{"formula": "a-InGaZnO₄", "case": "O atom (of a hydroxyl; neighbours Zn at 1.92 Å (which has 3 O), Zn at 2.15 Å (5 O), In at 2.18 Å (7 O); H at 0.989 Å; 0.99 Å from the defect) at interstitial H (charge -1; as a hydroxyl; nearest metals Zn at 2.5 Å, Zn at 2.6 Å, In at 2.6 Å, In at 2.8 Å and Ga at 2.9 Å)", "xc": "r²SCAN", "remark": "not checked against measurements; a learned potential made the glass; metals trap two of the electrons, and in HSE06 such forms are almost never as stable as charge +1; includes a lasting rearrangement of the glass; without the cell's charged background, about 0.2 eV higher per unit of positive charge; with the core hole its sign may differ", "initial-state oxygen 1s core-electron binding energy minus its mean value in the film without defects [eV]": 0.07, "initial-state O 1s core-level binding energy shift relative to the same atom in the defect-free structure [eV]": 0.07}